Calculated properties

Formula & Symmetry & System & Method & Remark & Result & measured \\
\hline
CoAgCu₂ & P4/mmm, no. 123 & (110) surface, 7.6 Å thick film & DFT (PBE) & - & E_surf 1.24 J/m² & - \\
chalcopyrite CuAlS₂ & - & Cl(S) defect, substituted fraction x = 1/16 & DFT (PBE) & - & theoretical maximum gap around the Fermi energy 1.146 eV; theoretical occupied-unoccupied gap 0.000 eV & undoped CuAlS2 (chalcopyrite, I-42d): band gap = 3.5 eV (298 K) \\
Rh & Fm-3m & (111) surface, 10.9 Å film & MEAM (force field) & - & E_surf 2.60 J/m² & - \\
Y₄AgHg₂In & R3̄m, no. 166 & - & PET-MAD-S 1.6 (machine-learned potential) & - & volume per atom 25.3 A^3/atom & - \\
WGeSi & Cmmm, no. 65 & (100) surface, 7.0 Å thick film & DFT (PBE) & - & density of states within about 0.2 eV of the Fermi energy 0.654 states/eV per atom & - \\
Y₃BiO₄S₂ & Amm2, no. 38 & - & DFT (PBEsol) & - & m_e* 1.05 m_e & - \\
Sc4InN5 & Immm & - & rev-vdW-DF2 & doubtful: it includes the strain energy of another functional's geometry & formation enthalpy -1.71 eV atom⁻¹ & - \\
rhombohedral Sb & R-3m & (10-11) surface, 7.2 Å film & PBE+D3(BJ) & - & E_surf 0.46 J/m² & - \\
Ge₂Si & P1̄, no. 2 & B(Ge) defect (site 3 of 4), substituted fraction x = 1/16 & DFT (PBE) & - & lattice parameter along the a axis 3.953 Å; cell length b 6.805 Å; unit-cell parameter c 10.45 Å; mean dopant–neighbour distance over the 4 closest atoms 2.154 Å; change in average atomic volume -4.199 % & - \\
GaAlNP & Pmc21 & - & rSCAN & doubtful: it includes the strain energy of another functional's geometry & formation enthalpy -0.68 eV atom⁻¹ & - \\
Ag2In3 & P-3m1 & neutral In vacancy (11-fold site), 30-atom cell & DFT (PBEsol) & doubtful & density of states within about 0.4 eV of the Fermi energy 0.360 states/eV per atom & - \\
TaVO₅ & Pnma, no. 62 & - & hybrid DFT (HSE06) & - & theoretical maximum gap around the Fermi energy 3.452 eV; theoretical occupied-unoccupied gap 3.452 eV & - \\